Relaxed structures from a DFT study of an Al vacancy near the interface of SiO2 on the polar faces of Al0.25Ga0.75N

They can include metastable forms and reference structures, such as a clean host or a free molecule. Learned potentials proposed many of the starting structures, and made any amorphous part.

A periodic cell (Al19Ga59H6N75O73Si33, charge +4, net moment 1 μB), relaxed in r2SCAN:
265
Lattice="11.4786 0 0 -0.4415 11.4701 0 0.8757 -0.6175 24.9292" pbc="T T T"
N 2.303 8.85 0.441
N 8.462 7.164 0.459
N 4.611 11.062 0.599
N 9.347 4.127 0.692
N 3.293 5.705 0.723
N 5.4 7.921 0.698
N 6.214 4.891 0.754
N 0.14 6.446 0.84
N 10.753 9.581 0.834
N 7.772 10.312 0.846
N 1.876 0.398 0.888
N 10.36 1.135 0.936
N 7.195 1.893 0.873
N 1.048 3.374 0.857
N 4.107 2.705 0.984
Ga 1.973 7.057 1.149
Ga 10.214 7.761 1.113
Ga 11.113 4.611 1.223
Ga 7.997 5.402 1.226
Ga 4.095 9.308 1.201
Ga 6.777 0.071 1.331
Ga 3.738 0.848 1.295
Ga 7.194 8.512 1.277
Al 1.055 10.059 1.272
Al 0.587 1.633 1.448
Ga 8.98 2.361 1.396
Al 5.008 6.171 1.381
Al 9.468 10.86 1.415
Ga 5.893 3.166 1.494
Ga 2.78 3.99 1.456
N 8.011 5.45 3.245
Ga 0.134 6.476 3.194
N 1.956 7.017 3.207
N 10.221 7.754 3.166
N 1.109 9.951 3.233
N 6.762 0.078 3.303
N 3.719 0.865 3.301
N 0.631 1.633 3.33
N 11.144 4.651 3.266
N 4.969 6.227 3.316
N 7.148 8.484 3.252
N 4.084 9.216 3.26
N 9.444 10.792 3.308
N 8.954 2.392 3.355
N 5.892 3.208 3.422
N 2.795 4.047 3.43
Ga 10.776 9.502 3.824
Ga 1.958 0.31 3.864
Ga 10.319 1.123 3.902
Ga 7.184 1.863 3.949
Ga 4.111 2.663 3.95
Ga 1.024 3.425 3.921
Ga 9.355 4.2 3.882
Al 6.292 4.975 3.914
Al 3.215 5.817 3.906
Ga 8.489 7.219 3.852
Al 5.424 7.997 3.863
Al 2.376 8.707 3.857
Ga 7.655 10.274 3.892
Ga 4.562 11.023 3.909
N 1.97 0.24 5.828
N 6.296 4.983 5.825
N 8.508 7.227 5.832
N 5.446 8.036 5.791
N 10.801 9.499 5.795
N 10.334 1.127 5.856
N 7.149 1.829 5.897
N 4.075 2.705 5.903
N 1.006 3.403 5.868
N 9.391 4.191 5.851
N 3.113 6.046 5.94
N 2.468 8.467 5.944
N 7.637 10.315 5.872
N 4.581 10.995 5.893
Al 6.757 0.081 6.496
Ga 3.705 0.847 6.5
Ga 0.654 1.517 6.485
Ga 8.916 2.334 6.457
Ga 5.88 3.189 6.508
Ga 2.734 3.979 6.516
Ga 8.061 5.451 6.539
Ga 7.164 8.541 6.521
Al 4.232 9.257 6.515
Ga 1.049 9.967 6.53
Ga 9.419 10.832 6.457
Al 11.05 4.243 6.578
Ga 5.096 6.3 6.566
N 2.363 7.116 6.559
Ga 10.018 8.01 6.585
N 2.099 7.036 7.947
N 11.21 4.655 8.326
N 6.793 0.108 8.388
N 3.699 0.894 8.442
N 0.684 1.571 8.419
N 9.004 2.382 8.368
N 2.828 3.939 8.413
N 10.307 7.787 8.411
N 4.236 9.245 8.395
N 1.098 10.091 8.449
N 9.478 10.761 8.382
N 5.889 3.232 8.452
N 8.059 5.447 8.477
N 5.111 6.263 8.52
N 7.175 8.485 8.475
Ga 0.13 6.453 8.862
Ga 2.444 8.804 8.935
Ga 10.334 1.098 9.011
Al 4.151 2.672 8.973
Ga 7.695 10.296 9.046
Al 2.002 0.378 9.103
Ga 7.227 1.906 9.059
Ga 1.08 3.36 9.099
Ga 9.398 4.151 9.063
Ga 3.356 5.671 9.052
Ga 4.599 11.072 9.079
Al 6.353 4.937 9.176
Ga 8.514 7.228 9.162
Al 5.469 8.026 9.215
Ga 10.816 9.581 9.162
N 4.114 2.739 10.795
N 0.229 6.485 10.751
N 2.392 8.661 10.84
N 10.332 1.115 10.895
N 9.466 4.101 10.94
N 7.739 10.293 10.945
N 2.037 0.394 11.027
N 7.285 1.92 10.994
N 1.024 3.299 11.009
N 3.228 5.738 10.99
N 4.562 11.029 11.039
N 6.353 4.934 11.11
N 8.586 7.246 11.071
N 10.866 9.595 11.114
N 5.384 8.083 11.168
Al 1.904 6.949 11.282
Ga 11.23 4.671 11.518
Ga 6.83 0.113 11.56
Ga 3.857 1.021 11.598
Al 0.579 1.52 11.605
Al 9.054 2.362 11.594
Ga 5.849 3.083 11.627
Ga 9.46 10.845 11.648
Ga 2.788 3.895 11.677
Ga 8.19 5.406 11.702
Ga 10.384 7.746 11.745
Ga 7.259 8.552 11.732
Al 3.976 9.339 11.688
Ga 1.227 10.064 11.658
Ga 5.02 6.221 11.834
O 5.073 1.936 13.027
O 2.652 9.763 13.08
O 11.732 0.885 13.193
H 2.838 3.873 13.193
O 11.45 5.261 13.203
H 10.721 7.814 13.236
O 6.976 -0.085 13.315
O 9.357 2.11 13.267
O 8.768 5.24 13.374
O 7.574 8.895 13.486
O 5 5.984 13.626
O 9.11 11.017 13.748
Si 10.33 1.063 14.007
Si 7.513 10.385 14.092
Si 10.161 5.267 14.191
O 3.292 7.692 14.482
Si 5.227 2.27 14.655
O 6.417 3.402 14.705
Si 3.007 9.268 14.676
O 4.394 10.051 14.859
Si 4.135 6.358 14.95
O 3.757 2.743 15.112
O 10.261 3.994 15.156
O 2.987 5.241 15.237
O 10.141 6.576 15.161
O 10.662 1.45 15.525
O 5.625 1.01 15.559
O 6.903 10.448 15.591
O 1.197 3.208 15.686
Si 2.716 3.751 15.835
O 7.779 5.616 15.822
O 1.913 9.506 15.82
Si 5.352 10.905 15.864
Si 11.111 2.954 16.028
Si 7.142 4.105 16.008
O 5.023 6.637 16.305
Si 8.966 6.688 16.264
O 8.661 8.285 16.484
O 10.95 9.652 16.628
O 8.161 3.051 16.684
O 5.915 4.313 17.05
Si 0.983 9.376 17.172
Si 9.5 9.399 17.333
O 4.812 10.56 17.333
O 3.014 3.775 17.395
O 10.627 3.097 17.57
Si 5.583 5.795 17.625
O 8.655 10.76 17.595
O 9.471 6.184 17.718
O 1.08 7.911 17.901
Si 9.061 2.988 18.048
O 1.456 10.514 18.246
O 6.92 6.303 18.435
O 4.397 5.651 18.701
O 8.857 1.603 18.829
Si 3.15 4.612 18.75
O 9.894 8.912 18.835
Si 5.367 -0.465 18.891
Si 8.482 0.045 18.916
Si 8.418 5.791 18.89
O 8.555 4.179 19.039
O 1.834 5.526 18.98
O 6.908 -0.108 19.098
O 4.511 0.895 19.144
Si 1.38 7.05 19.266
Si 1.692 -0.37 19.761
O 3.421 3.444 19.823
O 4.458 9.72 19.789
O 2.101 1.184 19.953
O 2.59 7.809 20.025
Si 3.583 1.86 20.076
Si 9.953 9.85 20.168
O 8.663 10.802 20.24
O 11.202 10.864 20.198
O 8.885 6.504 20.264
O 11.575 6.882 20.271
Si 3.263 9.111 20.695
O 2.159 10.284 20.829
Si 10.171 7.135 21.015
O 10.021 8.723 21.318
O 4.29 1.895 21.538
O 5.777 -0.245 22.069
O 3.623 8.651 22.238
O 10.093 6.45 22.54
Si 5.229 1.163 22.591
O 5.326 4.161 23.216
O 6.114 8.64 23.191
O 1.512 7.324 23.328
O 6.428 1.921 23.405
O 10.172 1.9 23.382
O 8.757 4.113 23.392
O 11.474 4.265 23.39
O 2.722 4.692 23.394
O 7.364 6.241 23.387
O 1.548 0.902 23.549
Si 2.684 8.398 23.528
Ga 6.017 10.386 23.488
O 8.201 -0.556 23.587
Ga 1.169 5.58 23.631
O 4.652 6.595 23.552
Si 8.927 6.729 23.624
O 8.703 8.319 23.569
Ga 6.996 3.698 23.695
O 1.974 9.864 23.692
O 10.343 10.331 23.651
O 4.142 0.631 23.772
Ga 11.274 0.584 23.849
Si 10.166 3.439 23.794
Si 4.196 5.056 23.831
Si 6.125 7.227 23.83
Si 2.717 -0.057 24.039
Si 8.856 9.846 23.986
H 11.588 9.103 24.744
H 8.027 1.25 24.775
H 1.994 2.717 24.76
H 5.064 2.14 24.895

A periodic cell (Al19Ga59H6N75O73Si33, charge +4, net moment 1 μB), relaxed in r2SCAN:
265
Lattice="11.4786 0 0 -0.4415 11.4701 0 0.8757 -0.6175 24.9292" pbc="T T T"
N 2.317 8.863 0.419
N 8.517 7.163 0.498
N 4.655 11.059 0.548
N 9.44 4.15 0.695
N 6.302 4.878 0.742
N 0.141 6.456 0.704
N 5.473 7.953 0.656
N 1.907 0.436 0.847
N 1.024 3.389 0.833
N 7.812 10.322 0.843
N 10.39 1.119 0.919
N 7.25 1.902 0.854
N 4.183 2.68 0.919
N 3.316 5.748 0.923
N 10.767 9.552 0.85
Ga 8.079 5.398 1.245
Ga 1.859 7.121 1.174
Ga 10.29 7.715 1.24
Ga 4.131 9.309 1.155
Al 1.06 10.096 1.226
Ga 6.818 0.079 1.302
Ga 3.777 0.829 1.252
Ga 2.786 3.875 1.335
Ga 11.172 4.711 1.335
Al 5.154 6.205 1.302
Ga 7.263 8.523 1.28
Al 0.599 1.644 1.428
Ga 9.04 2.379 1.376
Al 9.506 10.853 1.42
Ga 5.95 3.167 1.483
Al 3.282 5.775 3.166
N 5.068 6.241 3.236
N 1.976 7.073 3.232
N 4.151 9.237 3.183
N 1.115 10.012 3.164
N 6.805 0.098 3.281
N 3.751 0.863 3.264
N 0.644 1.656 3.308
N 9 2.413 3.342
N 2.824 3.995 3.339
N 11.208 4.72 3.319
N 8.066 5.456 3.259
N 10.325 7.713 3.266
N 7.199 8.485 3.26
N 9.473 10.794 3.309
N 5.932 3.216 3.41
Ga 1.972 0.342 3.836
Al 5.456 8.006 3.823
Al 2.42 8.813 3.795
Ga 10.814 9.514 3.847
Ga 10.341 1.125 3.9
Ga 7.236 1.875 3.942
Ga 4.152 2.655 3.896
Ga 1.047 3.436 3.909
Ga 9.413 4.211 3.902
Al 6.345 4.981 3.891
Ga 0.24 6.496 3.869
Ga 8.548 7.227 3.892
Ga 7.687 10.284 3.884
Ga 4.608 11.035 3.872
N 2.501 9.045 5.7
N 1.952 0.36 5.81
N 6.338 4.976 5.813
N 5.439 8.029 5.772
N 10.798 9.507 5.819
N 10.315 1.107 5.852
N 7.198 1.853 5.894
N 4.139 2.646 5.86
N 0.979 3.421 5.864
N 9.46 4.211 5.868
N 8.567 7.242 5.87
N 7.643 10.322 5.865
N 4.641 11.022 5.867
N 0.314 6.445 6.024
Al 6.795 0.104 6.483
Ga 3.724 0.794 6.472
Ga 0.584 1.566 6.481
Ga 8.979 2.382 6.46
Ga 5.919 3.18 6.504
Al 11.161 4.602 6.511
Ga 8.146 5.457 6.536
Ga 10.294 7.806 6.544
Ga 7.249 8.554 6.51
Al 4.212 9.289 6.463
Ga 1.04 10.066 6.463
Ga 9.441 10.785 6.456
Ga 2.695 3.609 6.552
Ga 5.386 6.364 6.637
N 1.58 6.494 6.641
N 1.658 6.67 7.898
N 6.769 0.104 8.383
N 3.674 0.881 8.428
N 0.646 1.577 8.422
N 8.968 2.368 8.377
N 5.865 3.225 8.449
N 2.805 3.893 8.396
N 11.146 4.621 8.368
N 4.185 9.226 8.368
N 1.045 10.108 8.427
N 9.444 10.763 8.391
N 8.025 5.444 8.481
N 5.066 6.258 8.51
N 10.225 7.805 8.461
N 7.113 8.486 8.469
Ga 10.295 1.091 9.012
Al 4.145 2.647 8.985
Ga 3.307 5.636 9.005
Ga 11.43 6.428 8.986
Ga 2.439 9.014 9.024
Ga 7.67 10.29 9.042
Al 1.958 0.403 9.098
Ga 7.213 1.898 9.058
Ga 0.988 3.367 9.11
Ga 9.376 4.127 9.064
Ga 4.591 11.086 9.073
Al 6.34 4.915 9.189
Ga 8.471 7.247 9.157
Al 5.425 8.038 9.222
Ga 10.757 9.559 9.163
N 4.08 2.731 10.797
N 10.296 1.111 10.9
N 3.18 5.738 10.93
N 0.152 6.482 10.857
N 2.347 8.666 10.857
N 7.7 10.286 10.945
N 2.004 0.393 11.027
N 7.247 1.915 10.998
N 0.987 3.296 11.026
N 9.421 4.093 10.956
N 4.525 11.021 11.036
N 6.309 4.927 11.114
N 8.525 7.242 11.079
N 10.828 9.588 11.134
N 5.332 8.083 11.166
Al 1.853 6.941 11.257
Ga 6.8 0.108 11.56
Ga 3.82 1.016 11.605
Al 0.54 1.516 11.61
Al 9.018 2.357 11.603
Ga 5.815 3.076 11.635
Ga 11.178 4.654 11.574
Ga 9.424 10.841 11.648
Ga 2.748 3.896 11.664
Ga 8.156 5.405 11.71
Ga 7.217 8.546 11.737
Al 3.942 9.342 11.716
Ga 1.162 10.081 11.697
Ga 4.975 6.215 11.821
Ga 10.315 7.746 11.795
O 5.032 1.934 13.031
O 2.606 9.762 13.086
O 11.703 0.856 13.193
H 2.85 3.954 13.175
O 6.942 -0.073 13.317
O 9.336 2.1 13.274
O 11.418 5.2 13.267
H 10.571 7.836 13.299
O 8.732 5.25 13.387
O 7.507 8.897 13.492
O 4.943 5.99 13.614
O 9.072 11.007 13.754
Si 10.302 1.046 14.014
Si 7.473 10.389 14.095
Si 10.113 5.245 14.226
O 3.257 7.7 14.498
Si 5.18 2.275 14.661
O 6.374 3.403 14.718
Si 2.973 9.274 14.688
O 4.363 10.061 14.836
Si 4.096 6.358 14.955
O 3.703 2.748 15.098
O 10.176 3.969 15.191
O 2.944 5.246 15.239
O 10.112 6.553 15.196
O 10.639 1.433 15.53
O 5.574 1.014 15.564
O 6.865 10.459 15.594
O 1.144 3.222 15.688
Si 2.667 3.756 15.834
O 7.747 5.603 15.847
O 1.887 9.528 15.832
Si 5.312 10.909 15.858
Si 11.063 2.943 16.042
Si 7.105 4.093 16.027
O 4.997 6.624 16.304
Si 8.934 6.677 16.291
O 8.631 8.276 16.498
O 10.923 9.646 16.625
O 8.112 3.029 16.707
O 5.878 4.304 17.067
Si 0.953 9.385 17.183
Si 9.476 9.394 17.338
O 4.762 10.545 17.317
O 2.98 3.771 17.389
O 10.587 3.076 17.587
Si 5.552 5.788 17.635
O 8.631 10.757 17.593
O 9.437 6.18 17.746
O 1.068 7.92 17.903
Si 9.021 2.975 18.067
O 1.412 10.526 18.259
O 6.886 6.293 18.455
Si 3.111 4.609 18.746
O 4.358 5.648 18.702
O 9.878 8.914 18.839
Si 8.449 0.033 18.915
O 8.823 1.592 18.85
Si 8.386 5.782 18.917
Si 4.889 11 18.872
O 1.796 5.523 18.968
O 6.872 -0.117 19.067
O 4.473 0.891 19.112
O 8.516 4.168 19.055
Si 1.361 7.051 19.266
Si 1.662 -0.377 19.784
O 3.378 3.439 19.817
O 4.428 9.718 19.773
O 2.09 1.17 19.994
O 2.583 7.79 20.026
Si 3.571 1.857 20.069
Si 9.923 9.845 20.178
O 8.623 10.786 20.238
O 11.17 10.865 20.222
O 8.865 6.484 20.293
O 11.553 6.896 20.262
Si 3.25 9.097 20.69
O 2.129 10.254 20.833
Si 10.158 7.129 21.027
O 9.981 8.715 21.323
O 4.347 1.914 21.495
O 5.815 -0.25 22.026
O 3.648 8.659 22.229
Si 5.277 1.162 22.544
O 10.131 6.453 22.554
O 6.152 8.618 23.1
O 6.496 1.922 23.326
O 11.526 4.233 23.281
O 1.549 7.32 23.251
O 10.186 1.89 23.419
O 5.33 4.108 23.44
O 8.824 4.123 23.397
O 7.415 6.215 23.386
Ga 6.06 10.364 23.433
O 1.568 0.911 23.503
O 2.751 4.707 23.538
Si 2.687 8.406 23.505
O 8.239 -0.58 23.567
Ga 1.155 5.592 23.644
O 4.712 6.58 23.602
O 8.721 8.293 23.606
O 10.38 10.31 23.629
O 4.174 0.64 23.716
Ga 7.07 3.683 23.691
Si 8.98 6.706 23.659
O 1.989 9.877 23.686
Ga 11.302 0.566 23.834
Si 10.241 3.442 23.789
Si 6.192 7.234 23.8
Si 4.217 5.079 23.948
Si 2.744 -0.035 24.001
Si 8.897 9.831 23.984
H 1.893 2.764 24.734
H 8.09 1.262 24.755
H 5.178 2.106 24.833
H 11.565 9.014 24.756

A periodic cell (Al19Ga59H6N75O73Si33, charge +3), relaxed in r2SCAN:
265
Lattice="11.4786 0 0 -0.4415 11.4701 0 0.8757 -0.6175 24.9292" pbc="T T T"
N 2.297 8.849 0.444
N 8.463 7.167 0.466
N 4.607 11.061 0.603
N 9.353 4.133 0.696
N 3.288 5.707 0.727
N 5.397 7.922 0.704
N 6.211 4.893 0.759
N 0.141 6.446 0.809
N 10.751 9.579 0.838
N 7.769 10.313 0.847
N 1.873 0.4 0.886
N 10.358 1.135 0.937
N 7.194 1.895 0.877
N 1.04 3.379 0.862
N 4.105 2.704 0.983
Ga 10.223 7.753 1.129
Ga 11.115 4.627 1.248
Ga 7.995 5.404 1.236
Ga 1.964 7.056 1.174
Ga 4.088 9.306 1.219
Ga 6.774 0.072 1.342
Ga 3.735 0.848 1.307
Ga 7.192 8.513 1.287
Al 1.053 10.058 1.284
Ga 8.98 2.365 1.402
Al 5.001 6.171 1.393
Al 9.466 10.859 1.421
Al 0.584 1.635 1.453
Ga 5.889 3.167 1.502
Ga 2.778 3.989 1.462
N 8.007 5.451 3.249
N 1.956 7.018 3.219
N 10.225 7.75 3.174
N 1.105 9.953 3.231
N 6.759 0.079 3.307
N 3.717 0.864 3.303
N 0.627 1.634 3.33
N 11.143 4.66 3.279
N 4.962 6.225 3.32
Ga 0.141 6.482 3.279
N 7.145 8.483 3.255
N 4.079 9.216 3.26
N 9.439 10.793 3.31
N 8.953 2.395 3.357
N 5.89 3.209 3.425
N 2.792 4.041 3.423
Ga 10.776 9.508 3.834
Ga 1.954 0.311 3.873
Ga 10.316 1.124 3.91
Ga 1.025 3.423 3.932
Ga 9.35 4.202 3.895
Al 6.286 4.978 3.928
Al 3.209 5.807 3.943
Ga 8.486 7.219 3.863
Al 5.418 7.995 3.874
Al 2.369 8.712 3.9
Ga 7.651 10.274 3.903
Ga 4.558 11.019 3.922
Ga 7.181 1.865 3.958
Ga 4.107 2.663 3.958
N 1.965 0.247 5.828
N 6.285 4.992 5.832
N 8.515 7.227 5.834
N 5.45 8.037 5.792
N 10.796 9.506 5.795
N 10.331 1.127 5.859
N 7.15 1.829 5.901
N 4.072 2.704 5.904
N 1.004 3.403 5.87
N 9.392 4.196 5.857
N 3.119 6.004 5.944
N 2.454 8.511 5.927
N 7.636 10.315 5.875
N 4.576 10.988 5.898
Al 6.751 0.077 6.498
Ga 3.702 0.847 6.499
Ga 0.654 1.524 6.486
Ga 8.919 2.339 6.462
Ga 5.875 3.195 6.508
Ga 2.738 4.014 6.503
Ga 8.048 5.455 6.541
N 2.089 7.015 6.474
Ga 7.161 8.536 6.523
Al 4.198 9.231 6.51
Ga 1.075 9.943 6.507
Ga 9.423 10.827 6.459
Al 11.062 4.273 6.575
Ga 5.034 6.304 6.564
Ga 10.045 7.995 6.58
N 2.046 7.002 8.016
N 11.211 4.659 8.329
N 6.794 0.108 8.389
N 3.7 0.893 8.441
N 0.684 1.569 8.419
N 9.005 2.385 8.372
N 2.831 3.94 8.408
N 10.315 7.778 8.408
N 4.24 9.241 8.396
N 1.105 10.084 8.438
N 9.479 10.762 8.383
N 5.89 3.232 8.453
N 8.06 5.445 8.477
N 5.114 6.263 8.527
N 7.183 8.483 8.476
Ga 0.207 6.473 8.828
Ga 2.444 8.767 8.906
Ga 10.336 1.1 9.006
Al 4.146 2.678 8.965
Ga 3.335 5.699 9.023
Ga 7.696 10.293 9.039
Al 2.002 0.367 9.089
Ga 7.227 1.907 9.053
Ga 1.084 3.366 9.085
Ga 9.411 4.161 9.056
Ga 10.825 9.572 9.14
Ga 4.596 11.062 9.067
Al 6.348 4.943 9.17
Ga 8.531 7.226 9.152
Al 5.473 8.021 9.205
N 0.229 6.486 10.745
N 4.115 2.736 10.79
N 2.397 8.662 10.829
N 10.333 1.115 10.893
N 9.468 4.101 10.938
N 7.739 10.292 10.942
N 2.035 0.391 11.019
N 7.286 1.918 10.991
N 1.025 3.301 11
N 3.231 5.737 10.985
N 4.564 11.027 11.034
N 6.353 4.931 11.109
N 8.588 7.243 11.066
N 10.869 9.592 11.099
N 5.389 8.082 11.165
Al 1.906 6.949 11.264
Ga 11.235 4.682 11.5
Ga 6.829 0.112 11.552
Ga 3.853 1.017 11.577
Al 0.583 1.525 11.594
Al 9.054 2.364 11.587
Ga 5.849 3.082 11.614
Ga 1.231 10.055 11.629
Ga 9.465 10.839 11.623
Ga 2.788 3.9 11.663
Ga 8.191 5.405 11.693
Ga 10.395 7.736 11.724
Ga 7.262 8.547 11.723
Al 3.978 9.335 11.67
Ga 5.014 6.218 11.819
O 5.078 1.94 13.026
O 2.66 9.754 13.079
O 11.736 0.907 13.191
H 2.837 3.86 13.18
O 11.44 5.24 13.202
H 10.711 7.815 13.221
O 6.977 -0.081 13.311
O 9.349 2.114 13.265
O 8.754 5.239 13.376
O 7.574 8.897 13.481
O 5 5.993 13.622
O 9.114 11.021 13.745
Si 10.329 1.068 13.995
Si 7.52 10.389 14.08
Si 10.151 5.26 14.182
O 3.291 7.691 14.509
Si 5.228 2.268 14.649
O 6.414 3.403 14.714
Si 3.01 9.27 14.67
Si 4.14 6.356 14.948
O 4.396 10.051 14.867
O 3.758 2.735 15.117
O 10.249 3.997 15.165
O 2.994 5.238 15.239
O 10.137 6.57 15.158
O 10.658 1.451 15.518
O 5.628 1.01 15.56
O 6.912 10.451 15.584
O 1.195 3.21 15.683
Si 2.716 3.748 15.829
O 7.778 5.61 15.834
O 1.911 9.514 15.816
Si 5.362 10.906 15.859
Si 11.108 2.953 16.021
Si 7.142 4.098 16.013
O 5.033 6.625 16.306
Si 8.968 6.682 16.263
O 8.661 8.279 16.488
O 10.948 9.653 16.631
O 8.162 3.042 16.689
O 5.922 4.303 17.065
Si 0.985 9.378 17.166
Si 9.498 9.395 17.335
O 4.833 10.558 17.334
O 3.01 3.774 17.392
O 10.631 3.09 17.569
Si 5.588 5.788 17.627
O 8.649 10.754 17.6
O 9.475 6.182 17.718
O 1.082 7.915 17.901
Si 9.067 2.983 18.049
O 1.458 10.516 18.242
O 6.923 6.298 18.442
Si 3.15 4.611 18.746
O 4.398 5.648 18.701
O 8.865 1.599 18.834
O 9.893 8.909 18.836
Si 5.372 -0.466 18.891
Si 8.484 0.043 18.923
Si 8.424 5.788 18.891
O 8.563 4.176 19.04
O 1.835 5.528 18.977
O 6.91 -0.101 19.114
O 4.509 0.892 19.134
Si 1.382 7.052 19.266
Si 1.696 -0.371 19.758
O 3.42 3.442 19.818
O 4.46 9.721 19.789
O 2.105 1.182 19.952
O 2.595 7.809 20.022
Si 3.588 1.858 20.073
Si 9.957 9.846 20.169
O 8.667 10.799 20.244
O 11.204 10.863 20.191
O 8.89 6.502 20.264
O 11.576 6.882 20.269
Si 3.267 9.109 20.699
O 2.16 10.281 20.824
Si 10.174 7.132 21.022
O 10.028 8.721 21.318
O 4.305 1.893 21.527
O 5.774 -0.252 22.08
O 3.627 8.649 22.238
O 10.089 6.45 22.543
Si 5.232 1.161 22.594
O 5.324 4.161 23.226
O 6.118 8.638 23.193
O 1.517 7.323 23.313
O 6.432 1.923 23.399
O 10.174 1.905 23.386
O 8.756 4.112 23.397
O 11.469 4.271 23.373
O 2.723 4.693 23.388
O 7.366 6.244 23.395
O 1.545 0.899 23.545
Si 2.685 8.396 23.533
Ga 6.011 10.383 23.506
O 8.196 -0.557 23.586
O 4.654 6.595 23.554
Si 8.928 6.732 23.634
O 8.708 8.321 23.569
O 10.338 10.336 23.646
Ga 6.995 3.701 23.709
Ga 1.171 5.58 23.658
O 1.981 9.867 23.683
O 4.135 0.643 23.767
Si 10.171 3.445 23.799
Si 4.193 5.058 23.84
Si 6.124 7.228 23.841
Ga 11.272 0.586 23.86
Si 2.715 -0.055 24.042
Si 8.853 9.848 23.991
H 11.585 9.096 24.747
H 8.026 1.25 24.779
H 1.981 2.729 24.766
H 5.06 2.138 24.895
